zinc(II) oxide [P6_3mc], substitutional Cu on the Zn site at the (10-10) IDB*, charge state -1 by HSE06 on r²SCAN geometries (remark: not checked against measurements; the charge may not stay on the guest) -> segregation energy (on the site nearest the fault plane, negative if bound) -0.335 eV
amorphous InGaZnO4 of low density (4.75 g/cm³), Ga atom (bonded to 4 O at 1.83 to 1.87 Å) (the higher in coupling of 2 such), defect-free, quenched sample 6 by r²SCAN with semicore states (remark: such values missed their lab check; a learned potential made the glass) -> quadrupole coupling C_Q of ⁷¹Ga 18.6 MHz
clean (10-10) surface of GaN, reaction SiH4(g) → SiH3* + H* (dissociative adsorption; SiH3 goes to the N atom and H to the Ga atom) at two top atoms that surface each other across a trough (bare Ga and bare N), periodic surface cell, 1.32 nm² by r²SCAN+rVV10 (remark: this method missed its lab check on barriers; no saddle was found; the barrier from the intact adsorbed state is unknown) -> activation barrier (from the start of the path) 0.00 eV
Ru(CH2CHCHCH)(PhEt) adsorbed on Ru(0001), PhEt: ethylbenzene by r²SCAN+rVV10//rev-vdW-DF2 (remark: the same calculation in rev-vdW-DF2 missed its lab check) -> formation energy (against Ru(s), CH4(g) and H2(g)) 10.55 eV
bare (010) face of beta-phase Ga2O3, reaction GaCl3(PMe3)2* + 3 H* (on O) → Ga vacancy holding 3 H + GaCl3(PMe3)2(g) at a top Ga atom (originally bonded to 3 O), 1.37 nm^2 surface supercell by HSE06-D3(BJ)//r²SCAN+rVV10 (remark: not checked against measurements; a state may be metastable; the surface is metastable, as it has a lower form) -> desorption energy of the etch product 3.29 eV
Rh(211): RhO(acac)* -> RhO* + acac*, acac: acetylacetonate by RPBE//rev-vdW-DF2 (remark: this method puts whole depositions too far uphill) -> reaction energy (each species adsorbed separately) -0.34 eV
aqueous cleavage of the Si-N bond of Si(SiH3)(NH2)2-NHSiH3 (a cluster model of silicon-rich nitride) by HF, extra explicit waters: 3, etchant: 1 M, mechanism: associative by PBE0-D3(BJ)/SMD//B3LYP-D4 (remark: this method missed its lab check) -> Gibbs energy of the fifth transition state relative to the separated reactants (H transfer, 25 °C) -9.1 kJ/mol, Gibbs energy of the fifth intermediate relative to the separated reactants (adduct, 25 °C) -11.1 kJ/mol, Gibbs energy of the product complex relative to the separated reactants (25 °C) -67.7 kJ/mol
In-Ga-Zn oxide (amorphous, 5:1:3 metal atomic ratio), O atom (bonded to 1 In and 3 Zn; 2.88 Å from the defect) at an O vacancy (charge 0; the missing O was bonded to 2 In and 2 Zn; nearest metals In at 1.4 Å, Zn at 1.8 Å, Zn at 2.6 Å, In at 2.6 Å and Zn at 3.1 Å) by HSE06 on r²SCAN geometries (remark: such values missed their lab check; a learned potential made the glass) -> quadrupole coupling C_Q of ¹⁷O -1.74 MHz
Cl replacing one Si atom at a depth of 0.6 Å in Ni-terminated δ-Ni2Si(100), cell edges b₀ < a₀ < c₀, Cl sits off the site in the optimized structure by rev-vdW-DF2 (remark: this method missed its lab check on pure metals; reference state: metastable, as a structure with a displaced host atom lies lower) -> segregation energy (from the like site 3.5 Å deep, negative if this site is favored) -3.33 eV
β-Si3N4(0001) with mixed OH/NH termination (6.0 and 6.0 groups per nm², respectively), tetrakis(tert-butoxo)hafnium adsorbed, simulation cell cross-section 1.50 nm² by transition-state theory on optB88-vdW//r²SCAN+rVV10 (remark: not checked against measurements; the slab has a lower form) -> Arrhenius activation energy of molecular desorption (250 °C) 1.25 eV, log10 of the rate constant of molecular desorption in s⁻¹ (150 °C) 6.4, log10 of the rate constant of molecular desorption in s⁻¹ (250 °C) 9.2, log10 of the rate constant of molecular desorption in s⁻¹ (350 °C) 11.2, log10 of the rate constant of molecular desorption in s⁻¹ (450 °C) 12.5
α-quartz silicon dioxide, Sn dopant on a Si site, total magnetic moment 0 μB for q = 0 and 1 μB for q = -1 by HISS (remark: the same atoms are lower as another defect; such values missed their lab check) -> vertical emission energy if radiative (electron capture at charge 0) 0.08 eV, vertical photoionization energy (electron release from charge -1) 4.13 eV, vertical emission energy if radiative (hole capture at charge -1) 4.84 eV, vertical photoionization energy (hole release from charge 0) 8.89 eV
4H-carborundum, Mn dopant on a Si site, 4H polytype, charge +1, spin 1, on the hexagonal site of Si, about C3v symmetry, nucleus: Si with 4 C at 1.87 to 1.90 Å, 3.11 Å from the atom with the most spin, mean of 3 alike by PBEsol on HSE06 geometries (remark: may be spin-contaminated; the isotropic part lacks core polarization) -> isotropic ²⁹Si hyperfine coupling a -6.54 MHz, axial ²⁹Si hyperfine coupling b (A∥ = a + 2b) -1.22 MHz
CoSi [P213], free-standing 0.44 nm thick (100) film, 8 atomic layers, both faces Co/Si-terminated and cut 1.32 Å above the next Co/Si layer by DFT-r2SCAN (remark: magnetic here, unlike the bulk, perhaps spuriously; functionals differ widely on its moments) -> largest atomic magnetic moment 1.32 μB, lowest atomic magnetic moment (negative if opposed to the largest) -0.03 μB, net sum of the atomic magnetic moments (per 8-atom cell) 3.84 μB
YF3(010) slab, ligand transfer F* + AlCl(CH3)2 → CH3* + AlFCl(CH3), which hands CH3 to a top Y atom (originally bonded to 8 F), 1.66 nm^2 surface supercell by transition-state theory on RPBE//r²SCAN+rVV10 (remark: r2SCAN+rVV10 missed its lab check on barriers; a higher saddle may lie on the way; a lower path may exist; the products lie above the transition state) -> log10 of the rate of crossing the barrier in s⁻¹ (from the gas at 1 Torr, per free site, 250 °C) -12.6, log10 of the rate of crossing the barrier in s⁻¹ (from the gas at 1 Torr, per free site, 350 °C) -10.7, log10 of the rate constant of crossing the barrier in s⁻¹ (from the adsorbed state, 150 °C) -5.8, log10 of the rate constant of crossing the barrier in s⁻¹ (from the adsorbed state, 250 °C) -2.4, log10 of the rate constant of crossing the barrier in s⁻¹ (from the adsorbed state, 350 °C) 0.0
vacuum-separated HfO2 (001) slab containing 6 cation planes and constructed from the non-centrosymmetric orthorhombic structure (space group Pca2_1), polar axis c, 1×2 cell, with 2 × (OH⁻ added on the positive face and H⁺ added on the negative face), doped with 1 La for Hf and 1 interstitial H per 52 Å² cell, dopants in the outermost cation layer at the polarization's negative face by one-shot HSE06 on r²SCAN+rVV10 orbitals and geometries (remark: not checked against measurements) -> solution energy (taking up hexagonal La2O3 and H2O and giving off monoclinic HfO2) -2.183 eV per La
W(110) (clean surface), TaCl5 adsorbed on a full inhibitor layer of aniline (bound by aniline → C6H6N* + ½ H2; 2.0 per nm²), 10 Pa gas pressure, 1.48 nm² cell by transition-state theory on r²SCAN+rVV10 (remark: not checked against measurements; the inhibitors move aside, over an unknown barrier; with estimated vibrations) -> log10 of the equilibrium fractional coverage by the intact molecule, ignoring reactions (400 °C) 0.0